- tetragonal SrMg2Sn2 (No. 129): r2SCAN+rVV10 cell volume per atom 28 Å³/atom
- tetragonal CuBe2GaS4 (No. 82): r2SCAN meta-GGA cell volume per atom 16 Å³/atom
- monoclinic SrCaPb2S4 (No. 11): r2SCAN meta-GGA cell volume per atom 26 Å³/atom
- orthorhombic Y3AsS2 (No. 71): DFT (PBEsol) cell volume per atom 22 Å³/atom